{"compound": "ordered Hf₀.₅Zr₀.₅N", "space_group": "R3̄m", "method": "DFT-LDA", "electronic density of states near the Fermi level (within about 0.2 eV) [states/eV per atom]": 0.317, "⟨v_F⟩ [10⁵ m/s]": 8.338}
{"compound": "ordered InTe₀.₅S₀.₅", "space_group": "Ima2", "system": "+2.4% biaxial strain parallel to (001)", "method": "rev-vdW-DF2", "remark": "doubtful: the gap is so narrow that the bands may be crossed or inverted", "calculated lowest direct bandgap [eV]": 0.108}